First-principles data

Compound, Symmetry, Case, measured, Method, Computed VBM–CBM gap [eV]
Ta5Si3, "P63/mcm, hexagonal", on the lattice of Mo5Si3, "unstrained Ta5Si3 (hexagonal, P63/mcm): band gap = 0 eV (metallic, no gap)", PBE, 0.00